First-principles data

initially clean monoclinic HfO$_{2}$($\bar{1}$11) with 5.3 HF per nm² adsorbed, reaction HF(g) → HF(surface, split or whole), 1.31 nm² cell by RPBE//r2SCAN+rVV10 (remark: not checked against measurements; a rebuilt layer, which a real surface needn't reach) => mean reaction energy (from zero up to this coverage) -1.28 eV, mean reaction energy (from 3.1 per nm² up to this coverage) -1.13 eV
hydroxylated rutile SnO2(110), with 4.7 terminal OH and 4.7 bridging OH per nm², after adsorbing 6.2 HF per nm², reaction HF(g) → HF(surface, split or whole), 1.29 nm² cell by rev-vdW-DF2//r2SCAN+rVV10 (remark: not checked against measurements; sensitive to the slab's thickness) => mean reaction energy (from zero up to this coverage) -0.90 eV, mean reaction energy (from 4.7 per nm² up to this coverage) -0.69 eV
initially bare Si0.5Ge0.5(100), with buckled dimers (p(2×2)), after adsorbing 4.9 HF per nm², reaction HF(g) → HF(surface, split or whole), 1.23 nm² cell by HSE06//r2SCAN+rVV10 (remark: r2SCAN+rVV10 missed its lab check on metals; a rebuilt layer, which a real surface needn't reach; one random arrangement of the alloy) => mean reaction energy (from zero up to this coverage) -2.18 eV, mean reaction energy (from 3.3 per nm² up to this coverage) -1.46 eV
initially unpassivated copper (111) surface with oxygen adsorbed to an areal density of 1.5 atoms/nm², reaction O(g) → O(surface), 0.66 nm² cell by RPBE//r2SCAN+rVV10 (remark: r2SCAN+rVV10 missed its lab check) => mean reaction energy (from zero up to this coverage) -4.04 eV
Ru(0001) slab with a (2×2) O_hcp adlayer at ¼ ML and 7.9 added Cl adatoms per nm², reaction 1/2 Cl2(g) → Cl(surface), 1.01 nm² cell by r2SCAN+rVV10 (remark: this method missed its lab check) => mean reaction energy (from zero up to this coverage) -2.10 eV, mean reaction energy (from 4.0 per nm² up to this coverage) -1.83 eV
Ge(100)-p(2×2) + 6.3 F/nm², adsorbed on the bare buckled-dimer surface, reaction HF(g) → F(surface) + 1/2 H2(g), 1.28 nm² cell by rev-vdW-DF2//r2SCAN+rVV10 (remark: r2SCAN+rVV10 missed its lab check on metals) => mean reaction energy (from zero up to this coverage) -0.73 eV
initially clean AlN(10$\bar{1}$0) after adsorption of 13.0 Cl atoms per nm², reaction HCl(g) → Cl(surface) + 1/2 H2(g), 0.93 nm² cell by rev-vdW-DF2//r2SCAN+rVV10 (remark: not checked against measurements; a rebuilt layer, which a real surface needn't reach) => mean reaction energy (from zero up to this coverage) -0.32 eV
initially bare rutile TiO2(110), after replacing 3.5 O per nm² by 2 Br each, reaction O(surface) + Br2(g) → 2 Br(surface) + 1/2 O2(g), 1.15 nm² cell by HSE06//r2SCAN+rVV10 (remark: not checked against measurements; sensitive to the slab's thickness) => mean reaction energy (from zero up to this coverage) 1.14 eV
fluorinated (0001) surface of wurtzite ZnO (initial bridging F coverage 5.6 nm⁻²) at an adsorbed HF coverage of 0.9 nm⁻², reaction HF(g) → HF(surface, split or whole), 1.08 nm² cell by rev-vdW-DF2//r2SCAN+rVV10 (remark: not checked against measurements; a rebuilt layer, which a real surface needn't reach; the polar slab has an unscreened field) => mean reaction energy (from zero up to this coverage) -1.50 eV
initially clean NiAl(110) after adsorption of 26.0 F atoms per nm², reaction HF(g) → F(surface) + 1/2 H2(g), 0.92 nm² cell by RPBE//r2SCAN+rVV10 (remark: r2SCAN+rVV10 missed its lab check; a rebuilt layer, which a real surface needn't reach) => mean reaction energy (from zero up to this coverage) -1.17 eV
Si(110) terminated with 1 ML H (one per top Si atom) and loaded with 3.2 HCl/nm², reaction HCl(g) → HCl(surface, split or whole), 1.25 nm² cell by HSE06//r2SCAN+rVV10 (remark: r2SCAN+rVV10 missed its lab check on metals; a rebuilt layer, which a real surface needn't reach) => mean reaction energy (from zero up to this coverage) -0.42 eV, mean reaction energy (from 2.4 per nm² up to this coverage) -0.11 eV
monolayer MoS2, after adsorbing 8.6 O per nm², reaction H2O(g) → O(surface) + H2(g), 1.40 nm² cell by HSE06//r2SCAN+rVV10 (remark: not checked against measurements; a rebuilt layer, which a real surface needn't reach) => mean reaction energy (from zero up to this coverage) 1.65 eV
rearranged form of amorphous Si3N4 with F and NH, after replacing 2.6 N per nm² by 3 F each, reaction N(surface) + 3/2 F2(g) → 3 F(surface) + 1/2 N2(g), 1.16 nm² cell by RPBE//r2SCAN+rVV10 (remark: not checked against measurements; a rebuilt layer, which a real surface needn't reach; its edge-sharing tetrahedra may be unusually reactive; one patch of a glass that a learned potential made) => mean reaction energy (from zero up to this coverage) -10.73 eV
initially unpassivated platinum (110) surface with chlorine adsorbed to an areal density of 18.4 atoms/nm², reaction HCl(g) → Cl(surface) + 1/2 H2(g), 0.87 nm² cell by rev-vdW-DF2//r2SCAN+rVV10 (remark: r2SCAN+rVV10 missed its lab check; a rebuilt layer, which a real surface needn't reach; its electronic state is in doubt; r2SCAN+rVV10's magnetism here may be an artefact) => mean reaction energy (from zero up to this coverage) -0.23 eV
initially bare MgO(100), after replacing 2.8 O per nm² by 2 Br each, reaction O(surface) + 2 HBr(g) → 2 Br(surface) + H2O(g), 1.41 nm² cell by RPBE//r2SCAN+rVV10 (remark: not checked against measurements; a rebuilt layer, which a real surface needn't reach) => mean reaction energy (from zero up to this coverage) -0.53 eV, mean reaction energy (from 0.7 per nm² up to this coverage) -0.56 eV
initially unpassivated molybdenum (100) surface with chlorine adsorbed to an areal density of 10.1 atoms/nm², reaction HCl(g) → Cl(surface) + 1/2 H2(g), 0.79 nm² cell by r2SCAN+rVV10 (remark: this method missed its lab check; r2SCAN+rVV10's magnetism here may be an artefact) => mean reaction energy (from zero up to this coverage) -2.09 eV
initially bare monoclinic ZrO2(-111), after replacing 3.0 O per nm² by S, reaction O(surface) + H2S(g) → S(surface) + H2O(g), 1.33 nm² cell by HSE06//r2SCAN+rVV10 (remark: not checked against measurements) => mean reaction energy (from zero up to this coverage) -0.23 eV, mean reaction energy (from 1.5 per nm² up to this coverage) 0.02 eV
pristine GaN(10$\bar{1}$0) after adsorption of 9.1 HCl/nm², reaction HCl(g) → HCl(surface, split or whole), 0.99 nm² cell by (RPA+rSE)@PBEsol//r2SCAN+rVV10 (remark: not checked against measurements; a rebuilt layer, which a real surface needn't reach) => mean reaction energy (from zero up to this coverage) -2.07 eV
rearranged form of amorphous Al2O3 with F, after replacing 1.8 O per nm² by 2 F each, reaction O(surface) + F2(g) → 2 F(surface) + 1/2 O2(g), 1.11 nm² cell by RPBE//r2SCAN+rVV10 (remark: not checked against measurements; a rebuilt layer, which a real surface needn't reach; one patch of a glass that a learned potential made) => mean reaction energy (from zero up to this coverage) -4.15 eV
initially clean RuAl(110) after adsorption of 16.0 H atoms per nm², reaction H(g) → H(surface), 1.00 nm² cell by rev-vdW-DF2//r2SCAN+rVV10 (remark: r2SCAN+rVV10 missed its lab check; r2SCAN+rVV10's magnetism here may be an artefact) => mean reaction energy (from zero up to this coverage) -2.96 eV
F-substituted α-cristobalite SiO$_{2}$(101) (4.9 F/nm² before substitution, 1.8 O/nm² removed, 2 F added per O removed), reaction O(surface) + 2 HF(g) → 2 F(surface) + H2O(g), 1.63 nm² cell by rev-vdW-DF2//r2SCAN+rVV10 (remark: not checked against measurements) => mean reaction energy (from zero up to this coverage) -0.64 eV, mean reaction energy (from 1.2 per nm² up to this coverage) -0.44 eV
initially clean TiN(100) after adsorption of 2.8 H atoms per nm², reaction H(g) → H(surface), 0.71 nm² cell by rev-vdW-DF2//r2SCAN+rVV10 (remark: not checked against measurements) => mean reaction energy (from zero up to this coverage) -2.12 eV
initially bare W(110), after adsorbing 10.6 F per nm², reaction HF(g) → F(surface) + 1/2 H2(g), 0.85 nm² cell by RPBE//r2SCAN+rVV10 (remark: r2SCAN+rVV10 missed its lab check) => mean reaction energy (from zero up to this coverage) -0.83 eV
initially unpassivated aluminum (110) surface with oxygen adsorbed to an areal density of 17.8 atoms/nm², reaction O(g) → O(surface), 0.90 nm² cell by rev-vdW-DF2//r2SCAN+rVV10 (remark: r2SCAN+rVV10 missed its lab check; a rebuilt layer, which a real surface needn't reach) => mean reaction energy (from zero up to this coverage) -7.95 eV
restructured bare (010)-oriented beta-Ga$_{2}$O$_{3}$ surface after exchanging 7.3 × 10¹⁴ O atoms/cm² for 2 F apiece, reaction O(surface) + F2(g) → 2 F(surface) + 1/2 O2(g), 1.37 nm² cell by rev-vdW-DF2//r2SCAN+rVV10 (remark: not checked against measurements; a rebuilt layer, which a real surface needn't reach) => mean reaction energy (from zero up to this coverage) -4.60 eV
initially unpassivated nickel (100) surface with sulfur adsorbed to an areal density of 12.5 atoms/nm², reaction 1/2 S2(g) → S(surface), 0.96 nm² cell by rev-vdW-DF2//r2SCAN+rVV10 (remark: r2SCAN+rVV10 missed its lab check; a rebuilt layer, which a real surface needn't reach; its electronic state is in doubt; this coverage is unstable against its neighbours, or a lower structure was missed) => mean reaction energy (from zero up to this coverage) -2.43 eV, mean reaction energy (from 8.3 per nm² up to this coverage) -1.01 eV
surface formed by adsorbing H atoms on bare bixbyite In$_{2}$O$_{3}$(111) at an areal density of 13.5 nm⁻², reaction H(g) → H(surface), 1.78 nm² cell by rev-vdW-DF2//r2SCAN+rVV10 (remark: not checked against measurements; a rebuilt layer, which a real surface needn't reach; electrons probably enter the slab's conduction band, so it's sensitive to the cell and method) => mean reaction energy (from zero up to this coverage) -2.56 eV
initially bare InP(110), after adsorbing 20.4 F per nm², reaction HF(g) → F(surface) + 1/2 H2(g), 1.47 nm² cell by RPBE//r2SCAN+rVV10 (remark: r2SCAN+rVV10 missed its lab check on metals; a rebuilt layer, which a real surface needn't reach) => mean reaction energy (from zero up to this coverage) -0.31 eV
initially bare Ir(111), after adsorbing 15.7 F per nm², reaction 1/2 F2(g) → F(surface), 0.76 nm² cell by r2SCAN+rVV10 (remark: this method missed its lab check) => mean reaction energy (from zero up to this coverage) -2.62 eV, mean reaction energy (from 11.8 per nm² up to this coverage) -2.63 eV
Y$_{2}$O$_{3}$(111) (bixbyite phase, hydroxylated, 3.1 μ-OH/nm²) + 3.1 adsorbed HF/nm², reaction HF(g) → HF(surface, split or whole), 1.94 nm² cell by r2SCAN+rVV10 (remark: not checked against measurements; a rebuilt layer, which a real surface needn't reach) => mean reaction energy (from zero up to this coverage) -2.39 eV, mean reaction energy (from 2.1 per nm² up to this coverage) -2.23 eV
4H-SiC(0001), with one H on each top Si atom, after replacing 12.2 H per nm² by F, reaction H(surface) + 1/2 F2(g) → F(surface) + 1/2 H2(g), 0.98 nm² cell by RPBE//r2SCAN+rVV10 (remark: r2SCAN+rVV10 missed its lab check on metals; a rebuilt layer, which a real surface needn't reach; on the hexagonally stacked one of this polytype's two terraces) => mean reaction energy (from zero up to this coverage) -3.76 eV